compound	case	method	shortest distance from the molecule's O to the surface's Cl [Å]	net Bader charge of the adsorbed molecule [e]
alpha-cristobalite SiO2(101) with a surface Cl concentration of 4.9 atoms nm⁻²	Mo(CO)6 adsorbed, supercell area of 1.63 nm²	r2SCAN+rVV10	3.16	-0.02